First-principles data

formula; symmetry; system; theory; remark; result; experiment
RuPd; R-3m; -; revTPSS; -; "density of states within about 0.2 eV of the Fermi level 1.396 states/eV per atom; mean Fermi velocity 3.870 10⁵ m/s"; -
WPI; P-6m2; -; DFT (LDA); doubtful: it includes the strain energy of another functional's geometry; formation energy 0.13 eV/atom; -
ordered CrICl0.5Br1.5; -; 2D sheet, biaxially strained in plane by +0.5%; DFT-r2SCAN; doubtful; ionization energy 6.77 eV; -
zinc-blende GaP; F-43m; +2.4% biaxial strain in the (001) plane, other dimensions held; GW (G₀W₀@PBE); -; theoretical smallest direct gap 1.918 eV; unstrained GaP (zincblende, F-43m): smallest direct gap 2.78 eV (300 K, at zone centre)